First-principles data

Within SevenNet-0 (machine-learned potential), Zn4SnSiO8 (I-4, No. 82) is found to have a bulk modulus of 111 GPa.
Within PET-OMAD-S (machine-learned potential), Cd3GaN (Pm-3m, No. 221) is found to have a bulk modulus of 73 GPa.
Within MACE-MPA-0 (machine-learned potential), Pt2GeSi (Pmc21) is found to have a bulk modulus of 166 GPa.
Within PET-OMat-S (machine-learned potential), NaScZn4P4 (P2/m, No. 10) is found to have a bulk modulus of 69 GPa.
Ba2PbBi2 (Cmc21, No. 36) was studied in PET-OMat-S (machine-learned potential), where its bulk modulus equals 19 GPa.
Within PBE+D3(BJ), In2O2ClBr (Pmm2) is found to have a bulk modulus of 33 GPa.
ZrCu (Pm-3m) was studied in r²SCAN, where its bulk modulus equals 125 GPa. Experimentally, ZrCu (amorphous) has a bulk modulus of 121.5 GPa (ultrasonic velocity).
Within SevenNet-0 (machine-learned potential), TaWCo6 (P4/mmm) is found to have a bulk modulus of 255 GPa.
Tl (Im-3m, No. 229) was studied in vdW-DF-cx, where its bulk modulus equals 36 GPa. As measured, Tl (P63/mmc) has a bulk modulus of 35.9 GPa (298 K, isothermal).
MgZnSe2 (P3m1, No. 156) was studied in GGA-PBEsol, where its bulk modulus equals 55 GPa.
LiAg2Al (P4/mmm, No. 123) was studied in BLYP, where its bulk modulus equals 59 GPa.
Within r²SCAN, KNaSe (P4/nmm, No. 129) is found to have a bulk modulus of 21 GPa.
ZrSi4C5 (R3m, No. 160) was studied in SevenNet-l3i5+D3(BJ) (machine-learned potential), where its bulk modulus equals 187 GPa.
Within PET-OMAD-S (machine-learned potential), InGa3Al2N6 (P3m1) is found to have a bulk modulus of 173 GPa.
Within GGA-PBE, TiN is found to have a bulk modulus of 276 GPa. Experiment gives it a bulk modulus of 277 GPa.
Within SevenNet-l3i5 (machine-learned potential), MgSnZn2O4 (C2/m, No. 12) is found to have a bulk modulus of 94 GPa.
YAl3O6 (R3, No. 146) was studied in MACE-MPA-0+D3(BJ) (machine-learned potential), where its bulk modulus equals 193 GPa.
TiSiC2 (P63mc, No. 186) was studied in SevenNet-l3i5 (machine-learned potential), where its bulk modulus equals 166 GPa.
Within MACE-MPA-0 (machine-learned potential), BiSb (Fm-3m, No. 225) is found to have a bulk modulus of 45 GPa.
Within PET-MAD-S 1.6 (machine-learned potential), Pt3PdGeSi3 (Pm, No. 6) is found to have a bulk modulus of 157 GPa.
Within SevenNet-0 (machine-learned potential), Cu2InAlO4 (P2/m, No. 10) is found to have a bulk modulus of 142 GPa.
ZrNbTi2O8 (C222, No. 21) was studied in SevenNet-l3i5 (machine-learned potential), where its bulk modulus equals 163 GPa.
BaCaZn2Ge2 (P-6m2, No. 187) was studied in MACE-MPA-0 (machine-learned potential), where its bulk modulus equals 44 GPa.
Within SevenNet-0 (machine-learned potential), Ti2NbN3 (P-3m1, No. 164) is found to have a bulk modulus of 263 GPa.